Computed values

PBEsol predicts that wurtzite AlN with Sc on 8.33% of the cation sites ((0001) film at -2% biaxial strain, one quasi-random Al44Sc4N48 cell) (remark: the same calculation in HSE06 missed its lab check) has a theoretical E_gap (counting any defect levels) of 4.3 eV.

r2SCAN gives the bound vacancy–carbon pair in Pd (Fm3̄m) (C adjacent to 5 Pd) (remark: run without spin, though r2SCAN would give the crystal moments) a closest C-Pd contact of 1.95 Å, a C distance to the closest unrelaxed Pd site (occupied sites only) of 1.86 Å and a d(C–nearest vacant Pd site) of 2.1 Å.

r2SCAN+rVV10//rev-vdW-DF2 predicts that the loss of one H atom from adsorbed MoHBr₃ to the Mo(110) surface, leaving MoBr₃* and H* (remark: the same calculation in rev-vdW-DF2 missed its lab check; the path may rise further; only an estimate, as no saddle converged; a reactant or product has no intact minimum; further bonds break past the saddle) has an E_a from the adsorbed reactant of 0.26 eV.

RPBE//rev-vdW-DF2 predicts that H loss from CNH₂* to give CNH* and H* on the Si-terminated (210) facet of HfSi (axis convention b < c < a) (remark: not checked against measurements) has a reaction energy at infinite separation of the adsorbed species of 0.37 eV.

ωB97M-V//PBE0-D3(BJ) gives the gas-phase reaction IrF3 → IrF2 + F (remark: not checked against measurements) a ΔH_rxn at 298 K of 293.1 kJ mol⁻¹.

r2SCAN gives the Crᵢ defect in trigonal LiNbO₃ (remark: a lower state may be missing; the guest may have taken a host atom's site) a m_loc(Cr), q = +3, PAW-sphere projection of 2.60 μB.

HSE06 (partly with r2SCAN force constants) + T-matrix and Boltzmann transport gives a vacant P lattice site in 3C-GaP (1×10²⁰ cm⁻³ of defects in the +1 charge state, neglecting phonon-carrier scattering) (remark: the same calculation in r2SCAN missed its lab check on dopants that give free carriers; the defect's scattering is probably a little low; a lower structure may have been missed; this charge state may not be the stable one; rough, as an atom is too loosely held to be harmonic) a lattice thermal conductivity reduction at 300 K of 78 % and an additional thermal resistivity at 300 K of 32 m K/kW.

RPBE-D3//r2SCAN+rVV10 predicts that MeCHO adsorbed on bare monoclinic WO3(001) (molecular adsorbate, areal density 0.92 nm⁻²) has an adsorbate binding energy E_b (more negative = stronger binding) of -0.79 eV.

ωB97M-V//ωB97X-D3(BJ) predicts that the gas-phase dissociation Ca(allyl)⁻ → Ca + allyl⁻ (remark: not checked against measurements) has an energy of dissociation at 0 K of 1.77 eV.

LDA on PBEsol geometries gives O atoms randomly occupying interstitial sites in NiSi₂ (nickel silicide) (Fm3̄m) (12.1 for every 100 atomic sites of the perfect crystal) (remark: many defects may have changed form on relaxing; not fully relaxed) a g(E_F), electronic density of states per atom at the Fermi level of 0.26 states/(eV atom).

HSE06 ΔSCF on r2SCAN geometries gives C_N–B_Si in β-N₄Si₃ (charge +2, on the N site with 3 Si at 1.73 Å, atom: B with 3 N at 1.46 to 1.52 Å, part of the defect) (remark: such values missed their lab check, which had only other elements) a B 1s XPS chemical shift vs. B on the Si site (q = -1) of 1.68 eV.

PBE0-D3(BJ)/SMD//B3LYP-D4 gives the attack of HCl(aq) that breaks the Si–N bond of Si(NH₂)₂F-NHSiH₃ (a cluster representing silicon nitride) (microsolvated by 3 additional H2O, c(preassociated etchant) = 1 mol/L, associative path) (remark: this method missed its lab check) a ΔG(INT3, adduct) vs. separated reactants at 25 °C of -58.8 kJ mol⁻¹, a Gibbs free energy of TS4 (Si–Cl bond formation) relative to the separated reactants at 25 °C of 14.1 kJ mol⁻¹, a Gibbs free energy change from the separated reactants to the fourth intermediate (an adduct) at 25 °C of -5.6 kJ mol⁻¹, a G_rel of the 5th TS (Si-N bond scission, T = 25 °C, referenced to separated reactants) of 16.5 kJ mol⁻¹ and a ΔG of the product complex vs. separated reactants (25 °C) of -31.9 kJ mol⁻¹.